Calculated properties

Compound & Symmetry & Functional & r2SCAN band gap with spin-orbit coupling [eV] & experiment \\
\hline
Cu2O & I4_1/amd, #141 & r2SCAN+SOC & 0.36 & Cu2O (Pn-3m): band gap = 2.0 eV (0 K) \\
Fr2CaBr2Cl2 & I4/mmm, #139 & r2SCAN+SOC & 5.02 & - \\
Cs2RbScF6 & I4/m & r2SCAN+SOC & 7.60 & - \\
C6H5K2NaO7 & P-1, #2 & r2SCAN+SOC & 4.99 & - \\
Cs2PaOCl5 & I4mm & r2SCAN+SOC & 3.37 & - \\
TiFe4Si3 & P4/mmm & r2SCAN+SOC & 0.15 & - \\
KAgS2 & C2/c & r2SCAN+SOC & 1.52 & - \\
Na2BaAs4 & C2/c, #15 & r2SCAN+SOC & 0.32 & - \\
Fr3GaO3 & C2/m, #12 & r2SCAN+SOC & 2.79 & - \\
PdO2 & P6_3mc, #186 & r2SCAN+SOC & 1.29 & - \\
TlAuCl2 & R-3m, #166 & r2SCAN+SOC & 2.26 & - \\
BiSc2TaO8 & Cmmm, #65 & r2SCAN+SOC & 0.95 & - \\